First-principles data

Task: estimate the DD-RSH-CAM result for C substituting for N (site 2 of 3) in YWN3 (Pm) (1 in 21).
Answer: calculated maximum bandgap in the neighbourhood of the Fermi energy 1.871 eV, calculated HOMO-LUMO gap 1.871 eV, cell spin magnetic moment 1 Bohr magnetons and maximum site-projected spin moment 0.365 Bohr magnetons

Q: What does PBEsol+D3(BJ) give for a V_Cd× center in MgCd₃Zn₂O₆ (R3, no. 146) (24-atom cell)?
A: The calculated maximum bandgap in the neighbourhood of the Fermi energy is 0.428 eV and the calculated HOMO-LUMO gap is 0.000 eV.

Task: estimate the HSE result for InGa₃Se₄Te₂ (Cm, no. 8).
Answer: calculated maximum bandgap in the neighbourhood of the Fermi energy 1.448 eV and calculated HOMO-LUMO gap 1.448 eV

Q: What does GGA-PBEsol give for a neutral As vacancy (site 3 of 5) in InAl7P3As5 (Cm) (48-atom cell)?
A: The calculated maximum bandgap in the neighbourhood of the Fermi energy is 0.549 eV and the calculated HOMO-LUMO gap is 0.062 eV.

Q: What does HSE06+D3(BJ) give for a Ge_N center in AgH₄WNS₄ (I-4, no. 82) (1 in 4)?
A: The calculated maximum bandgap in the neighbourhood of the Fermi energy is 2.545 eV and the calculated HOMO-LUMO gap is 0.000 eV.

Task: estimate the HSE result for a P_Se center in Sr₃SeTe₂ (C2/m, no. 12) (1 in 5).
Answer: calculated maximum bandgap in the neighbourhood of the Fermi energy 1.344 eV, calculated HOMO-LUMO gap 0.956 eV, cell spin magnetic moment 1 Bohr magnetons and maximum site-projected spin moment 0.316 Bohr magnetons

Task: estimate the r2SCAN+D3(BJ)-ATM result for a neutral Se-on-S antisite in W3MoS2Se6 (Cm) (24-atom cell).
Answer: calculated maximum bandgap in the neighbourhood of the Fermi energy 1.116 eV and calculated HOMO-LUMO gap 1.116 eV

Q: What does HSE give for a Na_Ca center (site 1 of 2) in Ca₈AuBi₅ (I-4, no. 82) (12.5% Na)?
A: The calculated maximum bandgap in the neighbourhood of the Fermi energy is 0.530 eV and the calculated HOMO-LUMO gap is 0.000 eV.

Task: estimate the r²SCAN result for a V_In× center (site 2 of 2) in InAl₂Sb₃ (Pm, no. 6) (24-atom cell).
Answer: calculated maximum bandgap in the neighbourhood of the Fermi energy 0.892 eV and calculated HOMO-LUMO gap 0.000 eV

Task: estimate the HSE result for Si substituting for Ge (site 4 of 5) in Ge5C (P-3m1) (1 in 40).
Answer: calculated maximum bandgap in the neighbourhood of the Fermi energy 0.226 eV and calculated HOMO-LUMO gap 0.226 eV

Task: estimate the HSE result for Te substituting for Bi in RbMgBi (P4/nmm) (1 in 8).
Answer: calculated maximum bandgap in the neighbourhood of the Fermi energy 0.861 eV and calculated HOMO-LUMO gap 0.000 eV

Task: estimate the HSE result for a V_F× center in SrMn₂F₆ (P-31m, no. 162) (27-atom cell) (remark: doubtful).
Answer: calculated maximum bandgap in the neighbourhood of the Fermi energy 2.058 eV

Q: What does HSE give for a neutral Te-on-Se antisite in Pb6S3Se2Te (P-3m1) (36-atom cell)?
A: The calculated maximum bandgap in the neighbourhood of the Fermi energy is 0.759 eV and the calculated HOMO-LUMO gap is 0.759 eV.

Q: What does DD-RSH-CAM give for orthorhombic perovskite LaYO₃?
A: The calculated maximum bandgap in the neighbourhood of the Fermi energy is 8.022 eV and the calculated HOMO-LUMO gap is 8.022 eV.

Q: What does HSE give for Se substituting for N (site 5 of 7) in InGa2Al4N7 (R3m) (1 in 21)?
A: The calculated maximum bandgap in the neighbourhood of the Fermi energy is 1.350 eV and the calculated HOMO-LUMO gap is 0.000 eV.

Task: estimate the HSE result for a V_In× center in In₂TiO₅ (Cmcm, no. 63) (48-atom cell).
Answer: calculated maximum bandgap in the neighbourhood of the Fermi energy 2.177 eV, calculated HOMO-LUMO gap 2.177 eV, cell spin magnetic moment 3 Bohr magnetons and maximum site-projected spin moment 0.730 Bohr magnetons

Task: estimate the HSE result for an Au_W center in WO₃ (P-42₁m, no. 113) (1 in 8) (remark: doubtful: the moment doesn't fit the electron count, so bands are partly filled on this k-mesh).
Answer: calculated maximum bandgap in the neighbourhood of the Fermi energy 1.260 eV, calculated HOMO-LUMO gap 0.000 eV, cell spin magnetic moment 0.500 Bohr magnetons and maximum site-projected spin moment 0.092 Bohr magnetons
When WO3 (P21/c) is measured, the band gap is 2.8 eV (n-type).

Task: estimate the GGA-PBEsol result for a Cd_Cr center in Na₃CrH₆ (R-3, no. 148) (1 in 7).
Answer: calculated maximum bandgap in the neighbourhood of the Fermi energy 1.403 eV and calculated HOMO-LUMO gap 0.000 eV

Task: estimate the HSE result for a Re_Ta center in TaVO₅ (Pnma, no. 62) (1 in 4) (remark: doubtful: the moment doesn't fit the electron count, so bands are partly filled on this k-mesh).
Answer: calculated maximum bandgap in the neighbourhood of the Fermi energy 1.721 eV, calculated HOMO-LUMO gap 0.000 eV, cell spin magnetic moment 1.333 Bohr magnetons and maximum site-projected spin moment 0.963 Bohr magnetons

Q: What does HSE give for Br substituting for Se (next to 3 Cd and 1 Zn) in Cd2ZnSeTe2 (P3m1) (1 in 6)?
A: The calculated maximum bandgap in the neighbourhood of the Fermi energy is 0.678 eV and the calculated HOMO-LUMO gap is 0.000 eV.

Q: What does HSE give for a v_O× center in Ta₂VO₆ (P-31m, no. 162) (27-atom cell)?
A: The calculated maximum bandgap in the neighbourhood of the Fermi energy is 1.435 eV, the calculated HOMO-LUMO gap is 1.435 eV, the cell spin magnetic moment is 9 Bohr magnetons and the maximum site-projected spin moment is 2.675 Bohr magnetons.

Q: What does HSE give for a neutral La vacancy (12-fold site) in La3Si2N3O4 (I-4m2) (60-atom cell)?
A: The calculated maximum bandgap in the neighbourhood of the Fermi energy is 1.364 eV, the calculated HOMO-LUMO gap is 0.000 eV and the maximum site-projected spin moment is 0.354 Bohr magnetons.

Q: What does HSE give for a Te_Se× center (site 2 of 3) in Zn₅SSe₃Te (Cm, no. 8) (30-atom cell)?
A: The calculated maximum bandgap in the neighbourhood of the Fermi energy is 1.456 eV and the calculated HOMO-LUMO gap is 1.456 eV.

Q: What does LDA+U give for a S_O center (2-fold site) in Sc₂V₂O₇ (C2/m, no. 12) (14.3% S)?
A: The calculated maximum bandgap in the neighbourhood of the Fermi energy is 1.003 eV and the calculated HOMO-LUMO gap is 0.486 eV.